Formula; Space group; System; Functional; Computed band gap [eV]; lab value
Al2O3; R-3; (11-20) surface, 9.6 Å film; rSCAN; 4.25; bulk Al2O3 (phase not stated): band gap 8.8 eV (approximate)